First-principles data

Calculations on a calcium vacancy (V_Ca) in Ca5S4Se in C2/m (position 2a, x/a = 0, y/b = 0, z/c = 0) with r²SCAN with HSE06 band edges yield a transition level above valence band (-1/-2) of 0.69 eV and a transition level below conduction band (-1/-2) of 2.54 eV. Calculations on a randomly mixed alloy of In0.511Ga0.489Sb in F-43m with r²SCAN+rVV10 yield a mixing energy of 13.5 meV/atom, an interaction parameter of 0.108 eV per shared site, a density of 5.65 g/cm³ and a volume above Vegard's law of 0.0 %. Calculations on a pair made of antisite silicon on the hafnium sublattice and hydrogen in an interstitial position (Si_Hf–H_i) in hafnon (hafnium(IV) silicate) with HSE06 (remark: some electrons of Si_Hf–H_i(-3) may be the host's own) yield a binding energy (positive if they attract) (Fermi level at the conduction band's bottom) of -0.16 eV. With r²SCAN with HSE06 band edges, we obtain for Al on Zn's site in Zn2Si2AsP3 in C2 (in the growth that favours it most) a formation energy with Fermi level in mid gap of 0.27 eV. Calculations on nitrogen in an interstitial position (N_i) in cubic diindium trioxide with HSE06 (remark: further charges may be stable) yield a transition level above valence band (+3/+2) of 1.04 eV, a transition level below conduction band (+3/+2) of 1.55 eV, a transition level above valence band (+2/+1) of 1.86 eV, a transition level below conduction band (+2/+1) of 0.73 eV, a transition level above valence band (+1/0) of 2.14 eV and a transition level below conduction band (+1/0) of 0.45 eV. With r²SCAN, we obtain for a (131)-oriented surface of C6NbTa5 in C2/m (C6NbTa5-terminated, with C6NbTa5 beneath) a work function of 3.6 eV. With r²SCAN+rVV10, we obtain for O6SbSe2 in R3 a nearest neighbours (Se–O) of 1.71 Å and a nearest neighbours (Sb–O) of 2.12 Å. Calculations on Al at infinite dilution in α-wolfram with r²SCAN (remark: it replaces W) yield a heat of solution from its element of 0.01 eV, a heat of solution at saturation of 0.33 eV, a change of volume of -1.5 Å³ per solute atom and a strongest binding with a neighbouring vacancy of 0.21 eV. With r²SCAN with HSE06 band edges, we obtain for silicon on the boron site (Si_B) in BKNa2O3 in Pmmn a unpaired electrons (charge +1) of 0.00, a unpaired electrons (charge 0) of 1 and a unpaired electrons (charge -1) of 0.00. With PBE0, we obtain for a pair made of phosphorus on the silicon site and fluorine in an interstitial position (P_Si–F_i) in α-quartz silicon(IV) oxide (remark: F_i can rearrange into a lower defect) a binding energy (positive if they attract) (P_Si(+1) + F_i(0) → P_Si–F_i(+1)) of 0.03 eV. Calculations on a calcium interstitial (Ca_i) in double perovskite tricalcium tungstate with HSE06 (remark: further charges may be stable) yield a transition level above valence band (+2/+1) of 4.04 eV and a transition level below conduction band (+2/+1) of 0.70 eV. Calculations on fluorine on the oxygen site (F_O) in dicesium oxalate in P2_1/c (crystallographic site 4e, x/a = 0.5, y/b = 0.15, z/c = 0.77) with r²SCAN with HSE06 band edges (remark: further charges may be stable) yield a zero phonon line (electron capture at charge +1) of 3.28 eV, a relaxation energy (electron capture at charge +1) of 1.98 eV, an emission peak if radiative (electron capture at charge +1) of 1.30 eV and an emission width at 300 K (electron capture at charge +1) of 1.05 eV. Calculations on Ti on Zn's site in LiNbO3-type ZnTiO3 in R3c with r²SCAN with HSE06 band edges (remark: further charges may be stable) yield a unpaired electrons (charge +2) of 0.00 and a unpaired electrons (charge +1) of 1. With HSE06, we obtain for lanthanum on the barium site (La_Ba) in Ba2O6TiZr in Fm-3m (remark: further charges may be stable) a transition level above valence band (+1/0) of 3.79 eV and a transition level below conduction band (+1/0) of 0.08 eV. With r²SCAN, we obtain for the (010) surface of ScNbCo2Bi2 in Pmn21 (ending in ScBi over Co, from the bulk band edges) an ionization energy of 3.9 eV. With r²SCAN, we obtain for dilute boron on the silicon site (B_Si) in NiPtSi2 in P2_1/m a heat of solution at saturation of 1.09 eV and a change of volume of -6.6 Å³ per solute atom.